α-Al2O3 (R-3c), Zr on Al's site next to Zr on Al's site, charge +1, spin 1/2, about D3 symmetry, nucleus: O with 2 Al at 1.86 Å and 2 Zr at 2.16 Å, 2.16 Å from the atom with the most spin, mean of 3 alike
functional: r²SCAN on HSE06 geometries
nuclear quadrupole coupling constant of ¹⁷O: -2.91 MHz
net unpaired spin inside the atomic Voronoi polyhedron: 0.051 electrons

baddeleyite-type HfO₂, Zr_{Hf}–Mg_{Hf} complex, charge -1, spin 1/2, about C1 symmetry, nucleus: O with 1 Zr at 1.97 Å, 1 Mg at 2.02 Å and 1 Hf at 2.07 Å, 2.77 Å from the atom with the most spin
functional: r²SCAN on HSE06 geometries
remark: this charge is never the stable one
nuclear quadrupole coupling constant of ¹⁷O: 0.99 MHz
net unpaired spin inside the atomic Voronoi polyhedron: 0.034 electrons

HfZrO₄ (Pc), Ta_{Hf}–Ga_{Hf} complex, polar orthorhombic phase, Hf and Zr in alternate (001) planes, charge +1, spin 1/2, about C1 symmetry, nucleus: O with 2 Hf at 2.03 to 2.23 Å and 1 Zr at 2.15 Å, 2.61 Å from the atom with the most spin
functional: r²SCAN on HSE06 geometries
remark: a lower, rearranged state exists
nuclear quadrupole coupling constant of ¹⁷O: 1.80 MHz
net unpaired spin inside the atomic Voronoi polyhedron: 0.099 electrons

zircon (ZrSiO₄), Hᵢ–La_{Zr} complex, charge +2, spin 1, about C1 symmetry, nucleus: O with 1 Si at 1.60 Å, 1 Zr at 2.17 Å and 1 La at 2.41 Å, 2.33 Å from the atom with the most spin
functional: r²SCAN on HSE06 geometries
remark: the defect's images may have set the spin's place
nuclear quadrupole coupling constant of ¹⁷O: 4.20 MHz
net unpaired spin inside the atomic Voronoi polyhedron: 0.184 electrons

baddeleyite (ZrO₂), Y_{Zr}–Ge_{Zr} complex, charge 0, spin 1/2, about C1 symmetry, nucleus: O with 3 Zr at 2.06 to 2.15 Å, 2.76 Å from the atom with the most spin
functional: r²SCAN on HSE06 geometries
remark: a lower, rearranged state exists
nuclear quadrupole coupling constant of ¹⁷O: -0.44 MHz
net unpaired spin inside the atomic Voronoi polyhedron: 0.021 electrons

alpha-quartz GeO₂, Mg_{Ge} center, charge +2, spin 2, about C1 symmetry, nucleus: O with 1 Ge at 1.82 Å and 1 Mg at 2.13 Å, 3.07 Å from the atom with the most spin, mean of 3 alike
functional: r²SCAN on HSE06 geometries
remark: a lower, rearranged state exists; the ground state is unsure
nuclear quadrupole coupling constant of ¹⁷O: -13.3 MHz
net unpaired spin inside the atomic Voronoi polyhedron: 0.872 electrons

alpha-quartz SiO2 (P3221), As on Si's site next to Hf on Si's site, charge 0, spin 1/2, about C1 symmetry, nucleus: O with 1 Si at 1.62 Å and 1 As at 1.79 Å, 1.79 Å from the atom with the most spin
functional: r²SCAN on HSE06 geometries
remark: this charge is never the stable one
nuclear quadrupole coupling constant of ¹⁷O: -6.31 MHz
net unpaired spin inside the atomic Voronoi polyhedron: 0.187 electrons

hexagonal La₂O₃ (P3̄m1), Sc_{La} center, charge +1, spin 1/2, about Cs symmetry, nucleus: O with 4 La at 2.38 to 2.46 Å, 3.0 Å from the atom with the most spin, mean of 2 alike
functional: r²SCAN on HSE06 geometries
nuclear quadrupole coupling constant of ¹⁷O: -0.82 MHz
net unpaired spin inside the atomic Voronoi polyhedron: 0.030 electrons

Si₂N₂O (Cmc2₁), F_{O}–B_{Si} complex, charge -1, spin 1/2, about C1 symmetry, nucleus: O with 2 Si at 1.61 to 1.63 Å, 4.08 Å from the atom with the most spin
functional: r²SCAN on HSE06 geometries
remark: this charge is never the stable one
nuclear quadrupole coupling constant of ¹⁷O: -5.10 MHz
net unpaired spin inside the atomic Voronoi polyhedron: 0.006 electrons

monoclinic Ga₂O₃, Fe_{Ga}–Al_{Ga} complex, charge +1, spin 2, on the Ga site with 6 O at a mean 2.00 Å and the Ga site with 6 O at a mean 2.00 Å, about C1 symmetry, nucleus: O with 1 Fe at 1.89 Å and 3 Ga at 1.91 to 2.18 Å, 1.89 Å from the atom with the most spin
functional: r²SCAN on HSE06 geometries
remark: the ground state is unsure
nuclear quadrupole coupling constant of ¹⁷O: -3.88 MHz
net unpaired spin inside the atomic Voronoi polyhedron: -0.016 electrons